DFT results

Ga₂GeSe₆ (space group C2/c) / r²SCAN + spin-orbit coupling / spin splitting ΔEVB: 0.00 meV / spin-splitting parameter α of the valence band: 0.00 eV Å / conduction-band spin splitting: 0.00 meV / linear spin-splitting coefficient of the conduction band: 0.00 eV Å
Ag₃Pt₂Pd₃ (space group Immm) / DFT-r2SCAN / formation energy: -0.03 eV atom⁻¹
LaNaFr₂At₆ (space group Fm3̄m) / r²SCAN+rVV10 / minimum sodium–astatine bond distance d_min: 3.14 Å / minimum lanthanum–astatine bond distance d_min: 3.21 Å / minimum francium–astatine bond distance d_min: 4.49 Å
NaHS₃ (space group P2₁) / DFT-r2SCAN / H 1s PDOS per atom integrated over occupied states: 0.6 / band center ε_1s − E_VBM of occupied H states: -6.30 eV / S 3p PDOS per atom integrated over occupied states: 4.4 / band center ε_3p − E_VBM of occupied S states: -3.37 eV
Ba2NpO5 (space group C2/c) / r²SCAN+U / calculated band gap: 2.74 eV
RuTb₂B₆ (space group Pbam) / DFT-r2SCAN / formation energy: -0.73 eV atom⁻¹
NaIn(PO4)F (space group C2/c) / DFT-r2SCAN / electron effective mass at 18° from c*: 0.49 m_0 / effective electron mass in the b direction: 0.50 m_0 / electron effective mass me* at 18° from a: 0.55 m_0
Ir₃Cr₂V (space group Cmmm) / DFT-r2SCAN / plasma energy ħω_p: 4.79 eV / rms Fermi velocity ⟨v_F²⟩^(1/2): 4.43 ×10⁵ m/s / ρ0 × λ: 10.2 ×10⁻¹⁶ Ω m² / minimum unscreened plasma frequency: 3.73 eV / maximum plasma energy ħω_p: 5.33 eV / electrical resistivity times electron mean free path (ρ·λ) for transport along the best axis: 8.01 ×10⁻¹⁶ Ω m²